DFT results

With unimolecular rate theory on PBE0-D3(BJ), we obtain for gaseous AlH(CH3)Br (10 Pa in N₂ carrier gas at 100 Pa) (remark: the same calculation in ωB97M-V missed its lab check on main-group rates) a log10(k_tot/s⁻¹) for one-step unimolecular decomposition at 100 °C of -23.5, a log10(k_tot/s⁻¹) for one-step unimolecular decomposition at 200 °C of -15.7, a log10(k_tot/s⁻¹) for one-step unimolecular decomposition at 300 °C of -10.7, a log10(k_tot/s⁻¹) for one-step unimolecular decomposition at 400 °C of -7.1 and a thermal decomposition temperature, defined by k = 0.01 s⁻¹ for total one-step unimolecular decomposition of 620 °C.